First-principles data

Formula	Space group	Theory	Result
HfTaTe4	P2/m, monoclinic	PBE+D3(BJ)	lattice constant a 6.498 angstrom; cell length b 3.742 angstrom; unit-cell parameter c 6.555 angstrom; mass per unit volume 9.064 g/cc; average nearest-neighbor distance ⟨d_NN⟩ 2.810 angstrom; conventional unit-cell parameter β 90.05 °
Pb3SnSeTe3	P4/mmm, tetragonal	GGA-PBE	lattice constant a 4.561 angstrom; unit-cell parameter c 12.83 angstrom